DFT results

formula & theory & remark & adatom–Cu bond length (shortest) at the most stable site [Å] & height above the topmost atom of the clean surface at the most stable adsorption site [Å] & Bader partial charge at the energetically preferred site [e] & abs(μ$_{spin}$) on the adatom (Hirshfeld, lowest site) [μB] \\
\hline
isolated Ru adatom on Cu(111) with 25% Sb in the top layer & r²SCAN+rVV10 & the adatom is metastable, as it's lower once it enters or rearranges the surface; the added element's arrangement is assumed & 2.49 & 1.16 & 0.01 & 1.97 \\